First-principles data

Calculations on a-Ta–Ti–Pb–O (16 at.% Ta, 12.1 at.% Ti, 3.8 at.% Pb and 68.1 at.% O) with r²SCAN+rVV10 (remark: a learned potential made the glass) yield a ρ of 6.760 g/cm³, a Young's modulus of 93.5 GPa, a mean cationic coordination number ⟨CN⟩ of 5.80, an average bond length of 2.044 Å and an E_form of -3.01 eV per atom.
Calculations on a-Zn–Ge–W–Sn–O (20.3 at.% Zn, 7.9 at.% Ge, 7.5 at.% W, 1.9 at.% Sn and 62.4 at.% O) with r²SCAN with HSE06's shift (remark: a learned potential made the glass) yield a theoretical optical band gap (Tauc) of 3.89 eV and a refractive index at a wavelength of 633 nm of 1.914.
Calculations on amorphous Si65La30B5 oxynitride with 15% N with DFT-r2SCAN (remark: a learned potential made the glass) yield an εs of 10.9.
Calculations on amorphous Sb40S37Se23 with r²SCAN+rVV10 (remark: a learned potential made the glass) yield a ρ of 4.501 g/cm³, a Young's modulus of 18.5 GPa, an average coordination number of 2.48, an average bond length of 2.552 Å and an E_form of -0.210 eV per atom.
With DFT-r2SCAN, we obtain for a-GeTeSe (atomic ratio Ge:Te:Se = 17:33:50) (remark: a learned potential made the glass) an εs of 15.4.
With DFT-r2SCAN, we obtain for a-GeTeSeS (remark: a learned potential made the glass) an εs of 12.1.
With r²SCAN with HSE06's shift, we obtain for a-GaGeSbSe (atomic ratio Ga:Ge:Sb:Se = 13:25:32:30) (remark: a learned potential made the glass) a refractive index at a wavelength of 1550 nm of 4.600.
With r²SCAN+rVV10, we obtain for a-Bi–Ta–Zr–O (17 at.% Bi, 12.9 at.% Ta, 4.1 at.% Zr and 66 at.% O) (remark: a learned potential made the glass) a ρ of 8.059 g/cm³, a Young's modulus of 74.4 GPa, a mean cationic coordination number ⟨CN⟩ of 5.82, an average bond length of 2.165 Å and an E_form of -2.41 eV per atom.
With DFT-r2SCAN, we obtain for a-Si–Al–Ge–O (22.1 at.% Si, 6.9 at.% Al, 5.5 at.% Ge and 65.5 at.% O) (remark: a learned potential made the glass) an εs of 4.57.
With r²SCAN with HSE06's shift, we obtain for a-Si–Al–O–N (28.6 at.% Si, 11.7 at.% Al, 29.9 at.% O and 29.9 at.% N) (remark: a learned potential made the glass) a theoretical optical band gap (Tauc) of 5.25 eV and a refractive index at a wavelength of 633 nm of 1.808.
With r²SCAN with HSE06's shift, we obtain for amorphous Ge38In16Te34Se12 (remark: a learned potential made the glass) a refractive index at a wavelength of 1550 nm of 4.527.
With DFT-r2SCAN, we obtain for a-SiSbTeSe (atomic ratio Si:Sb:Te:Se = 18:26:42:14) (remark: a learned potential made the glass) an εs of 18.9.